When Ru (Fm-3m) ((111) biaxial tension, equal in-plane strains, zero out-of-plane normal stress) is calculated with r²SCAN (remark: run without spin, though a magnetic state lies lower at the highest stress; past the first instability in r2SCAN), the strain normal to the plane (at 15% biaxial strain) is -8.1 % and the strain normal to the plane (at 16% biaxial strain) is -9.2 %.
When Al3Sc (Pm-3m) (L12 structure, under a constant hydrostatic pressure of 4 GPa, in shear on (111) along [11-2], other stresses relaxed, stress and strain counted from the hydrostatic state) is calculated with r²SCAN, the strain normal to the plane (at 1.4% shear strain) is 0.0 %, the strain normal to the plane (at 3.5% shear strain) is 0.1 %, the strain normal to the plane (at 7% shear strain) is 0.4 %, the strain normal to the plane (at 10.5% shear strain) is 1.0 %, the strain normal to the plane (at 14% shear strain) is 1.9 % and the strain normal to the plane (at 17.5% shear strain) is 2.7 %.